Computed values

crystal  symmetry  method  result
tetragonal MgSe2Zn  I-42d, tetragonal  HSE06 hybrid DFT  net moment 0.00 μB/atom
tetragonal AuCuGe  I-4m2, tetragonal  PET-MAD, harmonic, on a structure that the potential relaxed and DFT didn't  lowest optical phonon at Γ (negative if imaginary) by a learned potential 30 cm⁻¹; highest phonon at Γ without the LO shift by a learned potential 268 cm⁻¹; lowest phonon among the waves that double the cell (negative if imaginary) by a learned potential 14 cm⁻¹; most imaginary phonon (negative, or 0 if there is none) by a learned potential 0 cm⁻¹; top of the phonon spectrum by a learned potential 269 cm⁻¹; mean phonon frequency by a learned potential 133 cm⁻¹